formula & case & theory & result \\
\hline
4H-carborundum & C–B defect pair (Cᵢ–B_Si), 4H host, defect with charge +1 and Cs point-group symmetry & r²SCAN & length of the shortest B–C bond at the defect center 1.455 Å; total spin magnetic moment 0 μ_B \\
bare Rh(111) slab & B atom (bonded to 3 C, and to 3 Rh of the surface) of intact adsorbed BMe3, adsorbate coverage of 1.01 per nm² & r2SCAN+rVV10 & interatomic distance between bonded B and C atoms 1.61 Å; smallest r(B–Rh) to a substrate atom 2.52 Å; largest B(adsorbate)–Rh(surface) bond distance 2.55 Å; height z (z = 0 at the top heavy atom of the adsorbate-free surface) 2.1 Å \\